Computed values

[r2SCAN+D3(BJ)] Bi5S4SbTe5 in Cm, #8 (remark: doubtful): hole effective mass (harmonic mean over directions) = 0.168 m_e
[DFT (PBEsol)] InSTi2 in R-3m, #166, substitutional Hf impurity at the Ti site (Hf_Ti), 1/14 substitution: substitution energy E_sub = 0.20 eV
[r2SCAN meta-GGA] Sc5SnTe5 in C2/m: a = 13.12 Å, lattice parameter b = 5.883 Å, unit-cell edge length c = 8.276 Å, density = 5.377 g/cc, mean nearest-neighbor separation = 2.909 Å, cell angle beta (conventional cell) = 108.4 degrees
[BLYP] Ba3NiO4 in R-3c, #167 (remark: doubtful): theoretical largest eigenvalue gap in the neighborhood of the Fermi level = 1.096 eV
[HSE06 hybrid DFT] Cu3TaTe4 in P-43m, #215, substitutional P impurity at the Te site (P_Te), 1/16 substitution (remark: doubtful: it includes the strain energy of another functional's geometry): substitution energy E_sub = 1.35 eV
[r2SCAN+SOC] PdSr2 in I4/mmm, #139, substitutional Au impurity at the Pd site (Au_Pd), 1/9 substitution: DOS near E_F (about ±0.4 eV) = 0.618 states/eV per atom
[r2SCAN+SOC] AlGa3N6Sc2 in C2/m, #12, substitutional C impurity at the N site (C_N) (next to 2 Al, 1 Ga and 3 Sc), 1/18 substitution: substitution energy E_sub = 4.02 eV
[HSE06 hybrid DFT] Au2InMg3 in Pmc2_1, #26: theoretical bandgap energy = 0.00 eV
[r2SCAN+SOC] C4VWZr2(11-20) surface in R3m, #160, 7.9 Å thick film: work function = 3.50 eV
[r2SCAN+SOC] AuBiCuIn(11-20) surface in P3m1, #156, 4.3 Å thick film: work function = 4.46 eV
[DFT (PBEsol)] CdGeO4Zn in Cm, #8, substitutional N impurity at the O site (N_O) (site 4 of 8), 12.5% N doping (remark: doubtful): total magnetic moment per cell = 0.250 Bohr magnetons, largest single-site spin moment (m_max) = 0.098 Bohr magnetons
[PET-OMAD-S (machine-learned potential)] CFLaN2(110) surface in P2_1/m, #11, 9.4 Å thick film: specific surface energy = 0.26 J/m2
[HSE06+D3(BJ)] NaOsOCl4 in C2/m, sheet, 1 layer (remark: doubtful): net magnetization = 0.20 μB/atom
[r2SCAN meta-GGA] CuIr2Nb, (100)-oriented film, ~8 Å thick ({110} of the parent tetragonal lattice), outermost Cu replaced by Pd: work function = 4.77 eV
[optB88-vdW] LaPtSn in P31m, #157, substitutional Sb impurity at the Sn site (Sb_Sn), 1/9 substitution (remark: doubtful: it includes the strain energy of another functional's geometry): substitution energy E_sub = 0.19 eV
[r2SCAN+rVV10+SOC] BaC2(010) surface in C2/c, #15, 9.4 Å thick film: specific surface energy = 0.79 J/m2